[r²SCAN] spinel Rh2MgO4: stabilization energy due to electron self-trapping = 0.02 eV, electron polaron level below the CBM = 0.88 eV
[r2SCAN+rVV10] Bi4Ba8O3 [C2]: shear modulus of elasticity = 15 GPa, Young's modulus (Y) = 39 GPa
[HSE06] Ga2GeS [I-42d]: electron complexity factor (HSE06) = 0.9, me* (HSE06, lightest direction) = 0.10 m₀, largest principal electron effective mass (HSE06) = 0.11 m₀, min[E_CB2(k) − E_CB1(k)] for k near the CBM (HSE06) = 0.59 eV, assured HSE06 conduction-band complexity factor = 0.9, assured electron density-of-states effective mass (HSE06) = 0.10 m₀
[HSEsol] Mg5Se4S [Cmc21]: volume = 25 Å3/atom
[r2SCAN+rVV10] Fe5B2(311) surface [C2/c]: E_surf = 3.0 J/m2
[r²SCAN] AgCu4Zr(110) surface [F-43m]: E_surf = 1.9 J/m2
[r2SCAN+U] MoBa3O6 [P21/c]: formation energy per atom = -2.8 eV/atom
[r2SCAN+rVV10] elemental phosphorus (P) [P-1], (-111) facet: E_surf = 0.1 J/m2
[r²SCAN] Zr2BiO2 [I4/mmm]: volume = 16 Å3/atom
[r²SCAN] TbAgSn [P63mc]: bulk elastic modulus = 79 GPa
[r²SCAN] half-Heusler BiNiY: theoretical density = 8.83 g/cm³, formation energy with respect to competing phases = -3 meV/atom, cohesive energy (E_coh) = 4.44 eV/atom
[HSE06] rutile tin(IV) oxide, temperature: 300: κL along the highest-κL direction (BTE, HSE06, 300 K) = 61.21 W/(m K), isotopically pure mean κL at 300 K (HSE06, BTE) = 49.51 W/(m K), four-phonon scattering fraction for heat-carrying phonons at 300 K (BTE, HSE06) = 3.3 %, cutoff MFP giving half of the total lattice thermal conductivity at 300 K by the BTE with the HSE06 hybrid functional = 83.6 nm, 300 K lattice thermal conductivity (LTC) along a from the Peierls–Boltzmann equation using HSE06 = 39.73 W/(m K), b-axis lattice thermal conductivity at 300 K (HSE06, phonon BTE) = 39.73 W/(m K) [lab value: thermal conductivity 55 W/(m K) (rutile, in the basal plane)]